{"formula": "(100)-oriented orthorhombic Hf0.5Zr0.5O2 on amorphous SiO2", "case": "O vacancy (charge +2; 0.7 Å into the amorphous SiO2 from the interface; nearest its centre are O at 2.1 Å, O at 2.4 Å and Hf at 2.5 Å) in a stack", "xc": "PBEsol on HSE06 geometries", "remark": "atoms' shifts narrowly missed their lab check; one small model of the interface; the alloy is an ordered stand-in; atoms move off their sites", "defect-induced chemical shift of the oxygen 1s binding energy (initial state, one atom, higher-valued of 2 environments at 3.2 Å from the defect centre) [eV]": 0.69, "Zr 3d ΔBE due to the defect (initial state, single atom, r = 3.4 Å from the defect centre) [eV]": 0.33, "defect-induced O 1s core-level binding energy shift (initial-state approximation, mean of 2 atoms at 3.5 Å from the defect centre) [eV]": 0.47, "Si 2p ΔBE due to the defect (initial state, single atom, r = 3.7 Å from the defect centre) [eV]": 0.38}
{"formula": "L12 Rh3V", "experimental value": "a = 3.795 Å (L1_2)", "xc": "r²SCAN", "lattice constant a [Å]": 3.7742}
{"formula": "amorphous InGaZnO4", "case": "O atom (bonded to 4 Zn; 3.91 Å from the defect) at interstitial H (charge -1; as a hydroxyl; nearest metals Ga at 2.4 Å, Zn at 2.6 Å, In at 2.8 Å, Ga at 3.1 Å and Zn at 3.3 Å)", "xc": "r²SCAN", "remark": "not checked against measurements; a learned potential made the glass; metals trap two of the electrons, and in HSE06 such forms are almost never as stable as charge +1; includes a lasting rearrangement of the glass; without the cell's charged background, about 0.2 eV higher per unit of positive charge; with the core hole its sign may differ", "initial-state O 1s core-level binding energy shift relative to the O average in the defect-free film [eV]": 0.01, "initial-state oxygen 1s core-electron binding energy minus that of the same atom without the defect [eV]": -0.02}
{"formula": "amorphous phase of In-Ga-Zn-O with 1:1:2 cation stoichiometry", "case": "Ga atom (bonded to 4 O; 3.88 Å from the defect) at an O vacancy holding two H (charge 0; as two H on metals; the missing O was bonded to 2 In and 2 Zn; nearest metals Zn at 1.8 Å, In at 2.2 Å, In at 2.4 Å, Zn at 3.0 Å and Ga at 3.4 Å)", "xc": "r²SCAN", "remark": "not checked against measurements; a learned potential made the glass; with the core hole its sign may differ", "initial-state Ga 1s core-level binding energy shift relative to the Ga average in the defect-free film [eV]": -0.42, "initial-state gallium 1s core-electron binding energy minus that of the same atom without the defect [eV]": 0.02}
{"formula": "W(110) (clean surface)", "case": "reaction HfCp(NMe2)3 → C11H22HfN3* + H* (by C-H scission; HfCp(NMe2)3 = (cyclopentadienyl)tris(dimethylamido)hafnium) at a full inhibitor layer of butyl(dimethylamino)dimethylsilane (bound by SiMe2(nBu)(NMe2) → SiC8H20N* + ½ H2; 2.0 per nm²), less one molecule per cell,, 1.48 nm² slab cell, gas phase at 10 Pa", "xc": "transition-state theory on r2SCAN+rVV10", "remark": "not checked against measurements; assumes that the H is carried off; from a constrained structure, not a true saddle; the top may be a constrained point on the way into the layer; with estimated vibrations", "log10 of the net rate per site in s⁻¹ at 150 °C, ignoring competing reactions": 3.0, "log10 of the net rate per site in s⁻¹ at 250 °C, ignoring competing reactions": 1.8, "log10 of the net rate per site in s⁻¹ at 350 °C, ignoring competing reactions": 1.0}
{"formula": "the gas-phase reaction AsH2(NEt2) → AsH3 + EtN=CHMe", "xc": "transition-state theory on ωB97M(2)//PBE0-D3(BJ)", "remark": "not checked against measurements", "decadic logarithm of k∞ in s⁻¹ at a temperature of 200 °C": -23.6, "decadic logarithm of k∞ in s⁻¹ at a temperature of 300 °C": -17.2, "decadic logarithm of k∞ in s⁻¹ at a temperature of 400 °C": -12.7}
{"formula": "alpha-quartz silicon(IV) oxide", "sg": "P3_221, No. 154", "case": "vanadium-on-Si substitution, charge 0, spin 1/2, about C2 symmetry, nucleus: Si with 4 O at 1.61 to 1.62 Å, 3.18 Å from the atom with the most spin, mean of 2 alike", "xc": "PBEsol on HSE06 geometries", "local spin population from Voronoi analysis [electrons]": 0.005}
{"formula": "SiI2OC(CH3)(CHC(CH3)(O)) adsorbed on Sc/Si-terminated ScSi(010) (axes c < a < b)", "xc": "rev-vdW-DF2", "remark": "this method missed its lab check", "E_f vs. CH4(g), H2O(g), SiH4(g), HI(g) and H2(g) [eV]": -0.99}
{"formula": "formation of MoNF5* and H* from Mo(NH)F5* on the Mo/N-terminated β-Mo2N(001) slab", "xc": "rev-vdW-DF2", "N-H bond length in the transition state (breaking bond) [Å]": 1.36, "rigid-slab imaginary frequency at the first-order saddle point, given as a positive number [cm-1]": 1109, "net atomic Bader charges summed over the adsorbate in the transition state [e]": -1.60, "ZPE correction to the forward barrier [eV]": -0.14}
{"formula": "oxygen interstitial in a-In2O3", "case": "O_a–O_b peroxo species when q = 0, r(O_a–In) = 2.13, 2.32 Å, r(O_b–In) = 2.18, 2.20, 2.47 Å", "xc": "HSE06 (relaxed in HSE06)", "remark": "a learned potential made the glass; not checked against measurements, and a related check on crystals missed; one site in one model", "E_CBM - E(0/−1) [eV]": 1.12, "E_CBM - E(−1/−2) [eV]": 0.89, "E(0/−2) - E_VBM [eV]": 1.04, "E(0/−1) - E_VBM [eV]": 0.92, "E(−1/−2) - E_VBM [eV]": 1.15}
{"formula": "tantalum(III) nitride", "sg": "P-6m2, No. 187", "case": "free-standing 0.57 nm diameter [10-10] nanowire, wire stoichiometry Ta6N6, 12 atoms in the 1D unit cell", "xc": "PBEsol on rescaled r2SCAN geometries", "remark": "run without spin, though it may be magnetic", "N(EF) (with broadening, EF within the gap) [states/(eV atom)]": 0.0262}
{"formula": "oxidative addition reaction Ir(CH2CHCH2)(CO)2 + SiH2Cl2 → Ir(CH2CHCH2)(SiH2Cl)Cl(CO)2 in the gas phase", "xc": "ωB97X-D3(BJ)", "entropy of reaction at 298 K and 1 bar [J/(mol K)]": -178.5, "ΔZPE of reaction [kJ/mol]": 6.7}
{"formula": "β-Si3N4(0001) facet functionalized with F at 6.0/nm² and NH at 6.0/nm²", "case": "ligand transfer F* + Sn(acac)2 → acac* + SnF(acac), which hands acac to a top Si atom (originally bonded to 3 N and 1 F), 1.50 nm² surface cell", "xc": "r2SCAN+rVV10", "remark": "this method missed its lab check on barriers; a lower path may exist", "activation energy from the adsorbed state [eV]": 2.06, "transition state energy with respect to the separated reactants [eV]": 1.33, "reverse reaction barrier with the products still adsorbed [eV]": 1.60, "effective barrier including desorption, defined as the largest rise from any state to a later state [eV]": 2.06}
{"formula": "Si(001)-2×1 with H termination", "case": "reaction GeH3SiH3(g) + H* → SiH3* + GeH4(g) (exchange with a surface group; the two bonds swap partners) at a surface Ge atom next to Ge, 2.36 nm² supercell", "xc": "r2SCAN+rVV10", "remark": "not checked against measurements", "activation energy from the adsorbed state [eV]": 2.18, "TS energy relative to isolated reactants [eV]": 1.83, "E(TS) − E(adsorbed products) [eV]": 2.27, "overall barrier for reaction and desorption, taken as the largest uphill energy difference from any earlier to any later state [eV]": 2.18}
{"formula": "gas-phase dissociative ionization e⁻ + GaMe(OMe)2 → Ga(OMe)2 + CH3⁺ + 2 e⁻", "xc": "B2GP-PLYP-D3(BJ)//ωB97X-D3(BJ)", "remark": "not checked against measurements", "thermochemical reaction threshold ΔE(0 K) [eV]": 12.97}
{"formula": "4H-carborundum", "case": "Cd-on-Si substitution, 4H polytype, Si(h) site, q = -2, no phonon-carrier scattering, directionally averaged", "xc": "PBEsol (partly with r2SCAN force constants) + T-matrix and Boltzmann transport", "remark": "the same calculation in r2SCAN missed its lab check on dopants that give free carriers; the defect's scattering is probably a little low; from a small supercell, whose images affect the defect strongly", "critical defect density nc for a 10% loss of lattice thermal conductivity (LTC) at 300 K [cm⁻³]": 9.6e+17, "critical defect density nc for a 50% loss of lattice thermal conductivity (LTC) at 300 K [cm⁻³]": 3.9e+19}